First-principles data

[r2SCAN+rVV10] (101)-oriented alpha-cristobalite SiO2 with 4.9 Q3 Si-OH surface sites per nm², band of the symmetric C-H stretch of CH3 bonded to C (mixed with the symmetric C-H stretch of CH2 bonded to two C; one mode per cell) at the reacting site after the step O-H* + Si(nPr)Cl3 → O-Si(nPr)Cl2* + HCl, supercell cross-section 1.6 nm² (remark: the product may have lower forms): mean length of the stretching bonds = 1.094 Å, Cartesian force constant between the bond's two atoms (along the bond) = 29.7 eV/Å², share of the named motion in the band = 79 %
[r2SCAN+rVV10] bare buckled-dimer Si(100)-p(2×2) surface, band of the C-H stretch of CH2 bonded to C and N (mixed with the symmetric C-H stretch of CH3 bonded to N; the lower in wavenumber of 2 such; 2 modes per cell) at the reacting site after the step Hf(NEtMe)4 → Hf(NEtMe)3* + NEtMe*, supercell cross-section 1.2 nm² (remark: the product may have lower forms): mean length of the stretching bonds = 1.105 Å, Cartesian force constant between the bond's two atoms (along the bond) = 26.4 eV/Å², share of the named motion in the band = 77 %
[DFT (PBEsol)] hydroxyl-terminated monoclinic HfO2(-111) with 2.3 terminal and 2.3 bridged OH per nm², band of the O-H stretch of OH bonded to two Hf (one mode per cell) at the reacting site before the step O-HfCl3* + H2O → O-HfCl2(OH)* + HCl (earlier: HfCl4 binds at O-H and loses Cl as HCl), supercell cross-section 1.3 nm²: mean length of the stretching bonds = 0.974 Å
[DFT (PBEsol)] β-Si3N4(0001) with 6.0 NH2 and 6.0 NH per nm², band of the C-C stretch of CH bonded to two C and Hf (mixed with the bend of CH bonded to two C and Hf; the 2nd highest in wavenumber of 3 such; 6 modes per cell) at the reacting site after the step N-H* + Hf(MeCp)2Me(OMe) → N-Hf(MeCp)2(OMe)* + CH4, 1.5 nm² cell (remark: the product may have lower forms): mean length of the stretching bonds = 1.417 Å